DFT results

According to GGA-PBEsol, neutral antisite zirconium on the cobalt sublattice (ZrCo) in Co2Hf2In5Zr2 in P2/m (33-atom supercell, referenced to the pure elements) has a formation energy E_f of 3.29 eV.
At the GGA-PBEsol level, a neutral interstitial oxygen atom (O(i)) in CN2VW2 in P3m1 (24-atom supercell, referenced to the pure elements) shows a formation energy E_f of 4.57 eV.
According to r2SCAN+rVV10, a neutral lead vacancy (VPb) (site 2 of 4) in Pb6SeTe5 in Pmmm (24-atom supercell, referenced to the pure elements) (remark: doubtful: it includes the strain energy of another functional's geometry) has a formation energy E_f of 2.47 eV.
According to HSE, neutral antisite nickel on the gallium sublattice (NiGa) (4-fold site) in ordered LaNi2In0.5Ga1.5 in P-4m2 (30-atom supercell, referenced to the pure elements) (remark: doubtful: it includes the strain energy of another functional's geometry) has a formation energy E_f of 1.47 eV.
At the GGA-PBEsol level, a neutral La vacancy in La2Pt8P in Cm (33-atom cell, from the pure elements) shows a formation energy E_f of 5.77 eV.
At the GGA-PBEsol level, a neutral interstitial nitrogen atom (N(i)) in C3Cr2La2 in C2/m (28-atom supercell, referenced to the pure elements) shows a formation energy E_f of -0.91 eV.
According to GGA-PBEsol, a neutral oxygen vacancy (VO) (site 2 of 2) in O6RuSr3 in R-3 (40-atom supercell, referenced to the pure elements) has a formation energy E_f of 2.51 eV.
According to GGA-PBEsol, a neutral barium vacancy (VBa) (9-fold site) in AsBa2 in Pnma (24-site supercell, μ_As at the As-rich limit) has a formation energy E_f of -0.61 eV.
According to GGA-PBEsol, a neutral titanium vacancy (VTi) in ordered Hf1.25Zr0.25Ti0.5N in P1 (36-atom supercell, referenced to the pure elements) has a formation energy E_f of 3.97 eV.
At the r²SCAN level, a neutral silicon vacancy (VSi) (site 2 of 2) in NpSi3 in P4/mmm (32-site supercell, μ_Si at the Si-rich limit) (remark: doubtful: it includes the strain energy of another functional's geometry) shows a formation energy E_f of 0.70 eV.
At the PET-MAD-S 1.6 (machine-learned potential) level, a neutral interstitial carbon atom (C(i)) in CuSe8Ti4 in I-4m2 (26-atom supercell, referenced to the pure elements) shows a formation energy E_f of 2.58 eV.
At the r²SCAN level, a neutral arsenic vacancy (VAs) (3-fold site) in As5La in P2_1/m (36-site supercell, μ_As at the As-rich limit) (remark: doubtful: a label or description may not fit the structure that was computed) shows a formation energy E_f of 0.58 eV.
According to PET-OMat-S (machine-learned potential), a neutral tin vacancy (VSn) in N4Sc2SnZn in Pm (32-atom supercell, referenced to the pure elements) has a formation energy E_f of 6.67 eV.
At the PBEsol+D3(BJ) level, neutral antisite silicon on the tellurium sublattice (SiTe) in La5Si2Te in Fmmm (32-atom supercell, referenced to the pure elements) (remark: doubtful: it includes the strain energy of another functional's geometry) shows a formation energy E_f of 1.57 eV.
At the PET-MAD-S 1.6 (machine-learned potential) level, a neutral osmium vacancy (VOs) in O3OsPb in I4_1/amd (40-atom supercell, referenced to the pure elements) shows a formation energy E_f of 2.06 eV.
According to HSE, a neutral silicon vacancy (VSi) (next to 4 Si, 4 Ta and 4 Ti) in Si3TaTi2 in P2/m (36-atom supercell, referenced to the pure elements) (remark: doubtful: it includes the strain energy of another functional's geometry) has a formation energy E_f of 2.08 eV.
At the vdW-DF2 level, a neutral indium vacancy (VIn) (site 2 of 5) in As3Ga2In5P4 in Cm (42-atom supercell, referenced to the pure elements) (remark: doubtful: it includes the strain energy of another functional's geometry) shows a formation energy E_f of 1.70 eV.
At the HSE level, a neutral manganese vacancy (VMn) in Cl6Cs2MnTl in Fm-3m (40-atom supercell, referenced to the pure elements) (remark: doubtful: it includes the strain energy of another functional's geometry) shows a formation energy E_f of 2.02 eV.
At the GGA-PBEsol level, neutral antisite arsenic on the tin sublattice (AsSn) in ordered CdSnAs0.5Sb1.5 in C2 (32-atom supercell, referenced to the pure elements) shows a formation energy E_f of 0.87 eV.
At the MACE-MPA-0 (machine-learned potential) level, a neutral Al-on-Pt antisite (site 1 of 2) in Pt3Cu2Al10 in C2/m (45-atom cell, from the pure elements) shows a formation energy E_f of 2.93 eV.
At the OFR2 level, neutral antisite germanium on the selenium sublattice (GeSe) in CdGeSe4Tl2 in I-42m (32-atom supercell, referenced to the pure elements) (remark: doubtful: it includes the strain energy of another functional's geometry) shows a formation energy E_f of 2.69 eV.
At the r2SCAN+SOC level, a neutral native zirconium interstitial (Zr(i)) in ordered Hf0.5Zr1.5N in P-3m1 (36-atom supercell, referenced to the pure elements) (remark: doubtful: it includes the strain energy of another functional's geometry) shows a formation energy E_f of 5.95 eV.
At the MACE-MPA-0 (machine-learned potential) level, a neutral titanium vacancy (VTi) (next to 8 Ti) in Ag2Ti3 in I4/mmm (25-site supercell, μ_Ag at the Ag-rich limit) (remark: doubtful: it relaxed to a cell whose proportions differ from the given one's by over 8%) shows a formation energy E_f of 1.82 eV.
According to optB88-vdW, a neutral oxygen vacancy (VO) (site 2 of 4) in Nb7O9Sr in P4/mmm (34-atom supercell, referenced to the pure elements) (remark: doubtful: it includes the strain energy of another functional's geometry) has a formation energy E_f of 6.33 eV.